Calculated properties

At the r2SCAN level, FeNiPt2 (P4/mmm) shows a formation energy from the elements of -0.30 eV atom⁻¹.